Calculated properties

Q: What does perturbation theory (r²SCAN) give for kesterite Ag2ZnSnTe4?
A: The ε_∞ used in AMSET is 11.2.